We ran r²SCAN on the Si-Mg pair (SiN–MgSi) in beta-Si₃N₄ in P6₃/m, No. 176 (on N bonded to 3 Si at 1.74 Å on average, magnetization 1 μB per cell at charge +2 and 0 μB per cell at charge +1, not the lowest-energy form at charge +1) (remark: it has rearranged away from the named sites; this method missed its lab check) and found that its trap level E_t − E_v (2+/1+) is 2.61 eV and its trap depth E_c − E_t (2+/1+) is 2.38 eV. When the H-vacancy pair (Hᵢ–V_{Hf}) in monoclinic HfO₂ (net spin moment: 0 μB for charge +1, 1 μB for charge 0, metastable defect configuration for charge 0) is calculated with r2SCAN + one-dimensional multiphonon theory with HSE06 coupling (remark: the carrier changes its orbital on the way; one vibration describes it poorly; the host also self-traps holes; such values missed their lab check badly, and real capture can be far faster), the hole capture cross section by direct multiphonon emission at 300 K for the defect in charge state 0 is 2.3e-16 cm². We ran rev-vdW-DF2 on the reaction Si3H8* → SiH3SiH2SiH2* + H* on Si-terminated IrSi(011) (axes b < a < c) precovered with 4.4 PF3 per nm² (A = 1.57 nm²) (remark: this method missed its lab check on clean surfaces' barriers; it binds differently on the clean surface; the clean surface's value is doubtful) and found that its transition-state destabilisation relative to the clean surface, both energies referenced to the gas (positive = less stable) is 1.18 eV. When an In vacancy near the interface of Al2O3 on In0.5Ga0.5As(110) (2.6 Å into the In0.5Ga0.5As from interface 2, the lower (110) face of In0.5Ga0.5As against Al2O3, at a site bonded to 4 As) is calculated with HISS (remark: one site in one model; one charge is only metastable; the defect moves or rebonds away from this site; the same calculation in HSE06 missed its lab check), the +2/+1 CTL relative to the In₀.₅Ga₀.₅As VBM is -0.28 eV. We ran B3LYP-D4/C-PCM on the intermediate in the aqueous cleavage of the Si-O bond of Si(OH)3-OB(OH)2 (a cluster model of borosilicate glass) by F⁻ with NH4⁺ (3 further explicit waters, etchant at 1 mol/L, its parts already together, associative path; at this point: adduct) and found that its d(Si–O) for the bond to the leaving group is 1.730 Å, its Si–F bond distance (new bond) is 1.752 Å and its bond angle between the newly attached and departing groups is 178 deg. When the In-Cd pair (InGa–CdGa) in GaN (charge +1, spin 1, about C1 symmetry, nucleus: Cd with 4 N at 2.11 to 2.20 Å, part of the defect, 2.19 Å from the atom with the most spin) is calculated with PBEsol on HSE06 geometries, the local spin population from Voronoi analysis is 0.065 electrons. We ran r2SCAN on HSE06 geometries on the vacancy-Si pair (VN–SiAl) in AlN (charge -1, spin 1/2, about Cs symmetry, nucleus: Al with 3 N at 1.93 to 1.95 Å, 2.71 Å from the atom with the most spin, mean of 2 alike) (remark: the isotropic part lacks core polarization) and found that its ²⁷Al Fermi contact coupling A_iso is 293 MHz and its axial part b of the aluminum-27 hyperfine interaction (A∥ = A_iso + 2b) is 19.6 MHz. When gaseous Nb(OEt)3 (name: triethoxoniobium) is calculated with G0W0@ωB97X-D3(BJ)//ωB97X-D3(BJ) (remark: not checked against measurements), the binding energy of the occupied level numbered 1 from the HOMO, degenerate sets counted once is 5.6 eV, the binding energy of the occupied level numbered 2 from the HOMO, degenerate sets counted once is 10.3 eV, the binding energy of the occupied level numbered 3 from the HOMO, degenerate sets counted once is 10.5 eV, the binding energy of the occupied level numbered 4 from the HOMO, degenerate sets counted once is 11.0 eV, the binding energy of the occupied level numbered 5 from the HOMO, degenerate sets counted once is 11.0 eV and the binding energy of the occupied level numbered 6 from the HOMO, degenerate sets counted once is 13.4 eV. We ran G0W0@ωB97X-D3(BJ)//ωB97X-D3(BJ) on gaseous Sn(OtBu) (name: (tert-butoxo)tin) (remark: not checked against measurements) and found that its binding energy of the occupied level numbered 13 from the HOMO, degenerate sets counted once is 16.0 eV, its binding energy of the occupied level numbered 14 from the HOMO, degenerate sets counted once is 18.3 eV, its binding energy of the occupied level numbered 15 from the HOMO, degenerate sets counted once is 22.4 eV, its binding energy of the occupied level numbered 16 from the HOMO, degenerate sets counted once is 24.6 eV and its binding energy of the occupied level numbered 17 from the HOMO, degenerate sets counted once is 29.7 eV. We ran PBEsol on the iridium vacancy at the 60° dislocation with b = 1/2⟨110⟩ in Ir in Fm3̄m, No. 225 (b = 1/2⟨110⟩, line direction ⟨110⟩, slip plane (111), defect spacing of 8.1 Å along the line) and found that its separation between the most favourable binding site and the centre of the dislocation core is 3.6 Å. When Al-site La (LaAl) in ordered Ga₀.₂₅Al₀.₇₅P in P4̄3m, No. 215 (ordered alloy) is calculated with HSE06 (remark: this charge state isn't settled), the d_NN(La–P) at q = +1 is 2.73 Å, the displacement of La from the lattice site in charge state +1 is 0.58 Å, the d_NN(La–P) at q = 0 is 2.75 Å and the displacement of La from the lattice site in charge state 0 is 0.08 Å. We ran r2SCAN+rVV10 on a C atom (in C9H24N3Zr; bonded to 2 H, N and C; one of 3 alike) of the adsorbed product of the step O-H* + Zr(NEtMe)4 → O-Zr(NEtMe)3* + HNEtMe on surface-hydroxylated m-ZrO₂(001) (7.5 OH_br/nm²) (surface coverage 0.93 nm⁻²) (remark: the product may have lower forms) and found that its C–H bond length is 1.10 Å, its C–N bond length is 1.45 Å, its d(C–C) is 1.53 Å and its vertical distance above the highest heavy atom of the adsorbate-free surface is 2.3 Å. We ran HSE06 ΔSCF on r2SCAN+rVV10 geometries on a Ti atom (in Cl2HOTi; bonded to O and 2 Cl, and to 2 O of the surface) of the adsorbed product of the step O-TiCl3* + H2O → O-TiCl2(OH)* + HCl (earlier: TiCl4 binds at O-H and loses Cl as HCl) on surface-hydroxylated anatase TiO₂(001) (4.7 OH_t/nm²) (surface coverage 0.78 nm⁻²) (remark: not checked against measurements; the real surface's full reconstruction is left out; the product may have lower forms; less sure for a transition metal in a compound) and found that its Ti 2p3/2 CLS relative to Ti coordinated to 4 Cl in an isolated TiCl₄ molecule is -1.48 eV. When an antiparallel CdI₂-type ZnCl₂ bilayer sliding from AbC AcB to AbC BaC stacking (stacking sequence read from the bottom up, capital letters denote anions) is calculated with LDA (remark: not checked against measurements; the LDA lacks long-range dispersion), the E_b is 6.95 meV Å⁻². When an isolated Cr atom on suspended defect-free single-layer 2H-WSe₂, strained 4% biaxially in tension (at the saddle point for penetration through the sheet) is calculated with r2SCAN+rVV10 (remark: the top is a crossing of two electronic states), the deformation energy of the sheet is 3.01 eV. When dissolved Pt in NiSi2 in Fm-3m (rich limits set by the pure elements or spontaneous vacancies, ignoring other compounds) is calculated with PBEsol on r2SCAN geometries (remark: the same calculation in r2SCAN missed its lab check; may not be converged with the cell's size; this route is in doubt), the equilibrium activation energy for diffusion by the Si vacancy mechanism, relative to its most stable site (Ni-rich limit) is 2.14 eV and the activation energy for Si-vacancy-mediated diffusion at equilibrium under Si-rich conditions, referenced to the most stable site is 3.08 eV.